Crystal	Theory	Remark	Rate per path of hopping along the step's foot (25 °C) [s⁻¹]	Rate per path of hopping along the step's foot (100 °C) [s⁻¹]	Rate per path of hopping along the step's foot (250 °C) [s⁻¹]	Rate per path of hopping along the step's foot (400 °C) [s⁻¹]
single Cu adatom at a B-type step on Cu(111) with Sn in every other edge site	transition-state theory on r2SCAN+rVV10	this method missed its lab check on barriers; the adatom is metastable, as it's lower once it enters or rearranges the surface; the added element's arrangement is assumed	2.2e+06	3.7e+07	9.2e+08	5.5e+09
a single Rh adatom at an A step (with a square microfacet), with Ni in every second site of its edge, of Rh(111)	transition-state theory on r2SCAN+rVV10 with PBEsol's prefactor	this method missed its lab check on barriers; the slab's magnetism may be an artefact; the added element's arrangement is assumed	0.14	76	100000	5.4e+06
isolated Ti adatom at the A-type step (square microfacet) of Ru(0001)	transition-state theory on PBEsol	the same calculation in r2SCAN+rVV10 missed its lab check on barriers	59	9100	2.8e+06	6.8e+07